According to diffusion Monte Carlo on cohesion (with LDA's fixed nodes, against r2SCAN+rVV10), Be2C (Fm-3m, #225) has a DMC correction to the cohesive energy of -0.41 eV atom⁻¹. According to diffusion Monte Carlo on cohesion (with LDA's fixed nodes, against r2SCAN+rVV10), B2O2S (R32, #155) has a DMC correction to the cohesive energy of -0.10 eV atom⁻¹. According to diffusion Monte Carlo on cohesion (with LDA's fixed nodes, against r2SCAN+rVV10), MgBe8C3N2 (I-4m2) has a DMC correction to the cohesive energy of -0.35 eV atom⁻¹. According to diffusion Monte Carlo on cohesion (with LDA's fixed nodes, against r2SCAN), RbLiC2 (P4/nmm, #129) has a DMC correction to the cohesive energy of 0.05 eV atom⁻¹.